Computed values

At the r2SCAN with semicore states level, a Ga atom (bonded to 4 O at 1.82 to 1.91 Å) (the lower in coupling of 2 such) in a-In–Ga–Zn–O with cation ratio In:Ga:Zn = 2:1:1 (defect-free, quenched sample 1) (remark: such values missed their lab check; a learned potential made the glass) shows a quadrupole coupling C_Q of ⁷¹Ga of 21.5 MHz.

According to PBEsol ΔSCF on r2SCAN+rVV10 geometries, a Cl atom (bonded to Al; accepting an H bond from O) of intact adsorbed AlMe2Cl on SiO2(0001) (α-quartz, 9.7 geminal silanols/nm²) (coverage 0.70 per nm²) (remark: not checked against measurements) has a core-level Cl 2p3/2 binding-energy shift (relative to Cl bonded to Al in gaseous AlMe2Cl) of -1.11 eV.

At the r²SCAN level, the 13 O atoms (those within 4 Å of the defect) at an O vacancy (charge 0; the missing O was bonded to 3 In and 1 Ga; nearest metals In at 1.9 Å, In at 2.2 Å, In at 2.5 Å, Ga at 3.1 Å and Ga at 3.5 Å) in amorphous In-Ga oxide (In:Ga = 3:1) (remark: not checked against measurements; a learned potential made the glass; it may ionize in a larger cell; includes a lasting rearrangement of the glass) shows a mean initial-state O 1s binding-energy shift (relative to the same atoms without the defect) of -0.21 eV.

At the transition-state theory on r2SCAN+rVV10 level, the reaction [C5H7O2]* + Ru(EtCp)2 → EtCp* + [C5H7O2]Ru(EtCp) (Ru(EtCp)2 = bis(ethylcyclopentadienyl)ruthenium) at a full inhibitor layer of acetylacetone (enol) (bound by Hacac + NH2* → C5H7O2* + NH3; 3.4 per nm²) on amorphous Si3N4 film surface with NH2 and NH site densities of 4.3 and 4.3 nm⁻², respectively (1.16 nm² cell, gas at 10 Pa) (remark: not checked against measurements; from a constrained structure, not a true saddle; its edge-sharing tetrahedra may be unusually reactive; one patch of a glass that a learned potential made; the final products' energy is unknown; the slab has a lower form; with estimated vibrations) shows a log10 of the net rate per site in s⁻¹, ignoring competing reactions (150 °C) of -84.6, a log10 of the net rate per site in s⁻¹, ignoring competing reactions (250 °C) of -68.7 and a log10 of the net rate per site in s⁻¹, ignoring competing reactions (350 °C) of -57.9.

According to GGA-PBEsol, the (-122)-oriented twin boundary within monoclinic HfO2 (remark: not checked against measurements) has a work of separation of 2.23 J/m².

At the HISS level, the vacancy-Si pair (VN–SiGa) in Ga1 N1 (net spin 1 μB at charge +1 and 0 μB at charge 0) (remark: the pair isn't bound at some charges; such values missed their lab check) shows a relaxation energy (charge +1, from the geometry of charge 0) of 1.10 eV, a Huang Rhys factor (charge +1, from the geometry of charge 0) of 47, an effective phonon energy (charge +1, along the +1/0 configuration coordinate) of 21 meV, a relaxation energy (charge 0, from the geometry of charge +1) of 0.86 eV, a Huang Rhys factor (charge 0, from the geometry of charge +1) of 32 and an effective phonon energy (charge 0, along the +1/0 configuration coordinate) of 24 meV.

According to r2SCAN+rVV10//rev-vdW-DF2, solid Al(hfac)3 (molecular crystal, space group P21/c, 4 formula units per primitive cell, hypothetical packing copied from the Cr analogue) (remark: the same calculation in rev-vdW-DF2 missed its lab check on differences between like compounds) has a static sublimation energy (no vibrations) of 154.0 kJ/mol and a sublimation enthalpy at 298 K of 148.2 kJ/mol.

At the harmonic transition-state theory on rev-vdW-DF2 level, the decomposition of adsorbed Ta(NH3)F to adsorbed Ta(NH2)F and adsorbed H on the nitrogen-terminated (10-11) face of ε-TaN (remark: this method missed its lab check on barriers) shows a log10 of the forward rate constant in s⁻¹ (200 °C) of 8.0, a log10 of the forward rate constant in s⁻¹ (300 °C) of 8.7, a log10 of the forward rate constant in s⁻¹ (400 °C) of 9.3 and a log10 of the backward rate constant in s⁻¹ (300 °C, per site at unit coverages) of -5.2.

According to ωB97M-V/SMD//B3LYP-D4 with 12 explicit outer waters, the reaction [Ni(H2O)6]²⁺ + C6H5O7³⁻ ⇌ [Ni(C6H5O7)(H2O)3]⁻ + 3 H2O in aqueous solution (ligand, in any protonation state: citrate) (remark: this method missed its lab check; the method's mean absolute error on like measurements is 1.8 log units) has a log10 of the binding constant at 25 °C of 12.7 and a standard Gibbs energy of reaction at 25 °C of -72.4 kJ/mol.

According to r²SCAN, an O atom (neighbours Zn at 1.93 Å (which has 3 O), In at 2.11 Å (5 O), In at 2.14 Å (5 O); 3.42 Å from the defect) at an O vacancy (charge +2; the missing O was bonded to 2 Ga and 1 Zn; nearest metals Ga at 2.2 Å, Zn at 2.3 Å, Ga at 2.6 Å, Zn at 3.0 Å and Ga at 3.3 Å) in InGaZnO4 in a low-density amorphous state at 5.24 g/cm³ (remark: not checked against measurements; a learned potential made the glass; the structure isn't a minimum in HSE06; includes a lasting rearrangement of the glass; without the cell's charged background, about 0.2 eV higher per unit of positive charge; with the core hole its sign may differ) has an initial-state O 1s binding-energy shift (relative to its element's mean in the defect-free film) of -0.79 eV and an initial-state O 1s binding-energy shift (relative to the same atom without the defect) of -0.96 eV.

According to r²SCAN, an O atom (bonded to 2 In and 1 Zn; 3.18 Å from the defect) at interstitial H (charge -1; as a hydroxyl; nearest metals Zn at 2.4 Å, Zn at 2.4 Å, Zn at 2.5 Å, Ga at 2.8 Å and In at 3.0 Å) in amorphous In-Ga-Zn oxide (In:Ga:Zn = 1:1:2) (remark: such values missed their lab check; a learned potential made the glass; it may ionize in a larger cell; metals trap two of the electrons, and in HSE06 such forms are almost never as stable as charge +1) has a quadrupole coupling C_Q of ¹⁷O of 5.28 MHz and a field-gradient asymmetry η of 0.45.

According to GGA-PBEsol, tetragonal Ga6 Y1 (#125) (r2SCAN structure) has a product ρλ of resistivity and mean free path (constant mean free path, along a) of 20.1 ×10⁻¹⁶ Ω m², a product ρλ of resistivity and mean free path (constant mean free path, along c) of 46.5 ×10⁻¹⁶ Ω m² and a product ρλ of resistivity and mean free path (constant mean free path, from the conductivity's mean over directions) of 24.8 ×10⁻¹⁶ Ω m².